Simulation summary

Q: What does transition-state theory on HSE06-D3(BJ)//r²SCAN+rVV10 give for HfCl4 adsorbed on a full inhibitor layer of acetylacetone (enol) (bound by Hacac + NH2* → C5H7O2* + NH3; 3.4 per nm²), less one molecule per cell, on amorphous Si$_3$N$_4$ with 4.3×10¹⁴ cm⁻² NH$_2$ and 4.3×10¹⁴ cm⁻² NH (1.16 nm² supercell, gas pressure 10 Pa) (remark: not checked against measurements; one patch of a glass that a learned potential made; the slab has a lower form; with estimated vibrations)?
A: The log10 of the equilibrium fractional coverage by the intact molecule, ignoring reactions (250 °C) is -0.3.

Q: What does HSE06 at r²SCAN's lattice give for the Va$_{C}$-F$_{C}$ associate in 4H-carborundum (4H structure, charge state +3, defect point group C1)?
A: The bond length F-Si (the shortest at the defect) is 1.834 Å.

Task: estimate the ωB97M-V//PBE0-D3(BJ) result for the gas-phase reaction Ti(MeCp)(NEt2)3 → Ti(MeCp)(NEt2)2 + NEt2 (remark: not checked against measurements).
Answer: bond dissociation enthalpy at 298 K 246.1 kJ/mol, Gibbs energy of reaction at 298 K and 1 bar 176 kJ/mol, Gibbs energy of reaction at 500 K and 1 bar 130 kJ/mol and Gibbs energy of reaction at 700 K and 1 bar 85 kJ/mol

Q: What does HSE06 (partly with r²SCAN force constants) + T-matrix and Boltzmann transport give for Al on In's site in bixbyite In2O3 in Ia-3 (S6-symmetric In site, neutral, 1e20 defects/cm³) (remark: the same calculation in r2SCAN missed its lab check)?
A: The reduction of the lattice thermal conductivity at 300 K is 5.1 % and the added thermal resistivity at 300 K is 4.2 m K/kW.

Task: estimate the HSE06-D3(BJ)//r²SCAN+rVV10 result for the reaction Hf(NMe2)4 → HfC8H24N4(H)* (in which the surface's O-H bond parts, with what it took from the surface in brackets; Hf(NMe2)4 = tetrakis(dimethylamido)hafnium) at a full inhibitor layer of 1,3-dimethylimidazol-2-ylidene (bound by IMe + H* → C5H9N2*; 0.8 per nm²) on amorphous HfO$_2$ with 6.7 OH/nm² (surface cell area 1.19 nm²) (remark: not checked against measurements; one patch of a glass that a learned potential made).
Answer: transition-state energy (relative to the separated reactants) -1.42 eV and shift of the transition-state energy by the inhibitor (inhibited less uninhibited surface, each at its best site) 1.05 eV

Q: What does r²SCAN-D4/SMD//B3LYP-D4 give for aqueous-phase Si-N cleavage by HF + H$_3$PO$_4$ in Si(NH$_2$)$_3$-N(SiH$_3$)$_2$ (SiN cluster model) (3 additional explicit water molecules, 1 M preassociated etchant, associative pathway) (remark: this method missed its lab check; probably overstates the barrier, as another protonated group would leave first; ωB97M-V's Si-N barriers are far below those from measured etch rates)?
A: The Gibbs energy barrier at 25 °C (largest rise from the reactants or any minimum reached first, even off the path) is 122.0 kJ/mol and the log10 of the Eyring rate per bond in s⁻¹ (25 °C, 1 mol/L of preassociated etchant) is -8.6.

Q: What does rev-vdW-DF2//r²SCAN+rVV10 give for the reaction Al* + F* + SiCl4(g) → AlCl* + SiFCl3(g) at a top Al atom (originally bonded to 2 O and 2 F) on amorphous Al$_2$O$_3$ (7.2 F nm⁻²) (1.11 nm² supercell) (remark: not checked against measurements; one patch of a glass that a learned potential made; the surface is metastable, as it has a lower form)?
A: The reaction energy of the ligand's uptake is -0.23 eV.

Q: What does r²SCAN+rVV10 give for a surface Ti atom (bonded to 2 H and 8 Si, and to B of the adsorbate; level with the adsorbate-free surface's top heavy atom) beside intact adsorbed B2H6 on bare C54-TiSi2(001) (coverage 0.64 per nm²) (remark: the thin slab distorts; the surface is metastable, as it has a lower form; at best metastable, as a reacted form is lower)?
A: The shortest bond length Ti-H is 2.07 Å, the longest bond length Ti-H is 2.08 Å, the shortest bond length Ti-Si is 2.52 Å, the longest bond length Ti-Si is 3.04 Å and the bond length Ti-B (to the adsorbate) is 2.37 Å.

Q: What does PBEsol ΔSCF on r²SCAN+rVV10 geometries give for a surface Ta atom (bonded to 14 Ta; 2.2 Å below the surface's top heavy atom; one of 16 alike) of bare Ta(110) surface?
A: The core-level Ta 4f7/2 binding energy (from the Fermi level, calibrated to one measured line) is 21.59 eV and the core-level Ta 4f7/2 binding-energy shift (relative to the substrate's own line) is 0.02 eV.

Q: What does r²SCAN+rVV10 give for W interstitial inside the layer of free-standing monolayer 2H-WSe$_2$ (remark: the same atoms are lower as another defect; not checked against measurements)?
A: The binding energy of the free neutral atom to the sheet (positive if bound) is 2.66 eV.

Q: What does r²SCAN give for Ba on Mg's site in MgAl2O4 spinel in Fd-3m?
A: The distance from the Ba atom to its nearest neighbour, O (charge +1) is 2.20 Å, the displacement of the Ba atom from the lattice site (charge +1) is 0.16 Å, the distance from the Ba atom to its nearest neighbour, O (charge 0) is 2.25 Å and the displacement of the Ba atom from the lattice site (charge 0) is 0.01 Å.

Task: estimate the r²SCAN result for N on O's site in amorphous InGaZnO4 (cooled at 3 K/ps) (charge -1, as a nitride ion, with N bonded to Zn at 1.92 Å, In at 2.11 Å, In at 2.12 Å, In at 2.15 Å) (remark: a learned potential made the glass).
Answer: highest harmonic wavenumber of the defect's atoms, with the host held 665 cm-1 and Bader charge of that N -1.52 e